Computed values

Q: What does PBE0-D3(BJ)//ωB97X-D3(BJ) give for the gas-phase reaction e + CCl2Br2 → CClBr2 + Cl⁺ + 2e?
A: The reaction threshold energy from thermochemistry at 0 K is 15.76 eV.

Q: What does CCSD(T)//ωB97X-D3(BJ) give for the gas-phase ion-pair formation e⁻ + HfCpMe → HfMe⁺ + Cp⁻ + e⁻ (remark: not checked against measurements)?
A: The reaction threshold energy from thermochemistry at 0 K is 9.00 eV.

Q: What does PBE0-D3(BJ)//ωB97X-D3(BJ) give for the gas-phase reaction e + SiFBr → SiF + Br⁺ + 2e (remark: not checked against measurements)?
A: The reaction threshold energy from thermochemistry at 0 K is 15.66 eV.

Q: What does r²SCAN-D4//ωB97X-D3(BJ) give for the gas-phase ion-pair formation e⁻ + MoS2 → MoS⁺ + S⁻ + e⁻ (remark: not checked against measurements)?
A: The reaction threshold energy from thermochemistry at 0 K is 10.09 eV.

Task: estimate the r²SCAN-D4//ωB97X-D3(BJ) result for the gas-phase dissociative electron attachment e⁻ + Ni(dmamp)2 → Ni(dmamp) + dmamp⁻ (dmamp: 1-dimethylamino-2-methyl-2-propoxo) (remark: not checked against measurements).
Answer: reaction threshold energy from thermochemistry at 0 K 2.83 eV

Q: What does B2GP-PLYP-D3(BJ)//ωB97X-D3(BJ) give for the gas-phase ion-pair formation e⁻ + PdCl2(PMe3) → PdCl(PMe3)⁺ + Cl⁻ + e⁻ (remark: not checked against measurements)?
A: The reaction threshold energy from thermochemistry at 0 K is 6.93 eV.

Q: What does ωB97M-V//ωB97X-D3(BJ) give for the gas-phase ion-pair formation e⁻ + MoO2Cl2(AsH3) → MoO2Cl(AsH3)⁺ + Cl⁻ + e⁻ (remark: not checked against measurements)?
A: The reaction threshold energy from thermochemistry at 0 K is 7.35 eV.

Task: estimate the PBE0-D3(BJ)//ωB97X-D3(BJ) result for HfCl2(O2CH)⁻ formation by electron attachment to gas-phase HfCl3(O2CH) with loss of a neutral chlorine atom (remark: not checked against measurements).
Answer: reaction threshold energy from thermochemistry at 0 K 4.08 eV

Q: What does ωB97M-V//ωB97X-D3(BJ) give for the gas-phase dissociative electron attachment e⁻ + InH2(NEt2) → InH(NEt2)⁻ + H (remark: not checked against measurements)?
A: The reaction threshold energy from thermochemistry at 0 K is 1.41 eV.

Q: What does CCSD(T)//ωB97X-D3(BJ) give for H⁻ production by DEA to gas-phase HCOOH with O2CH as the neutral fragment (parent molecule: formic acid) (remark: not checked against measurements)?
A: The reaction threshold energy from thermochemistry at 0 K is 4.11 eV.

Q: What does ωB97M-V//ωB97X-D3(BJ) give for the gas-phase dissociative electron attachment e⁻ + RuCl(CO) → Ru(CO)⁻ + Cl (remark: not checked against measurements; unsure, as CCSD(T) disagrees; a ground state's spin is unsure)?
A: The reaction threshold energy from thermochemistry at 0 K is 2.66 eV.

Q: What does ωB97M-V//ωB97X-D3(BJ) give for the reaction Ca(OH)(g) + e⁻ → Ca⁺(g) + OH⁻(g) + e⁻ (remark: not checked against measurements)?
A: The reaction threshold energy from thermochemistry at 0 K is 8.35 eV.

Q: What does r²SCAN-D4//ωB97X-D3(BJ) give for the gas-phase dissociative electron attachment e⁻ + CuCp(NCMe) → Cu(NCMe) + Cp⁻ (NCMe: acetonitrile) (remark: not checked against measurements)?
A: The reaction threshold energy from thermochemistry at 0 K is 1.77 eV.

Q: What does ωB97M-V//ωB97X-D3(BJ) give for the gas-phase dissociative electron attachment e⁻ + Ta(NtBu)H3 → TaH3⁻ + NtBu (remark: not checked against measurements)?
A: The reaction threshold energy from thermochemistry at 0 K is 5.66 eV.

Q: What does PBE0-D3(BJ)//ωB97X-D3(BJ) give for the gas-phase dissociative electron attachment e⁻ + C2F5COF → CF3CF2CO⁻ + F (parent molecule: pentafluoropropionyl fluoride) (remark: not checked against measurements)?
A: The reaction threshold energy from thermochemistry at 0 K is 3.43 eV.

Task: estimate the B2GP-PLYP-D3(BJ)//ωB97X-D3(BJ) result for WHCl4⁻ formation by electron attachment to gas-phase WH2Cl4 with loss of a neutral hydrogen atom (remark: not checked against measurements).
Answer: reaction threshold energy from thermochemistry at 0 K -1.02 eV

Q: What does B2GP-PLYP-D3(BJ)//ωB97X-D3(BJ) give for PF3⁻ formation by electron attachment to gas-phase PF4 with loss of a neutral fluorine atom (remark: not checked against measurements)?
A: The reaction threshold energy from thermochemistry at 0 K is 2.70 eV.

Q: What does PBE0-D3(BJ)//ωB97X-D3(BJ) give for the gas-phase dissociative electron attachment e⁻ + Ru(allyl)Br(CO) → RuBr(CO) + allyl⁻ (remark: not checked against measurements; a ground state's spin is unsure)?
A: The reaction threshold energy from thermochemistry at 0 K is 2.79 eV.

Q: What does PBE0-D3(BJ)//ωB97X-D3(BJ) give for the gas-phase dissociative ionization e⁻ + MoF5(NHtBu) → MoF5 + NHtBu⁺ (rearranged) + 2 e⁻ (remark: not checked against measurements)?
A: The reaction threshold energy from thermochemistry at 0 K is 7.04 eV.

Q: What does ωB97M-V//ωB97X-D3(BJ) give for the gas-phase dissociative ionization e⁻ + Mo(allyl)(CO)2 → Mo(allyl)(CO) + CO⁺ + 2 e⁻ (remark: not checked against measurements; a ground state's spin is unsure)?
A: The reaction threshold energy from thermochemistry at 0 K is 15.86 eV.

Q: What does B2GP-PLYP-D3(BJ)//ωB97X-D3(BJ) give for the gas-phase dissociative electron attachment e⁻ + PtS2 → PtS + S⁻ (remark: not checked against measurements)?
A: The reaction threshold energy from thermochemistry at 0 K is 1.29 eV.

Task: estimate the PBE0-D3(BJ)//ωB97X-D3(BJ) result for the electron-impact fragmentation of GeCl2(PH3) gas into the anion GeCl2⁻ and the cation PH3⁺ (remark: not checked against measurements).
Answer: reaction threshold energy from thermochemistry at 0 K 8.72 eV

Q: What does B2GP-PLYP-D3(BJ)//ωB97X-D3(BJ) give for the gas-phase dissociative ionization e⁻ + Mo(C6H6)(CO) → Mo(C6H6)⁺ + CO + 2 e⁻ (remark: not checked against measurements)?
A: The reaction threshold energy from thermochemistry at 0 K is 8.10 eV.

Q: What does r²SCAN-D4//ωB97X-D3(BJ) give for the gas-phase dissociative ionization e⁻ + tBuOH → CH3C(CH2)(CH3)OH + H⁺ + 2 e⁻ (parent molecule: tert-butanol)?
A: The reaction threshold energy from thermochemistry at 0 K is 17.72 eV.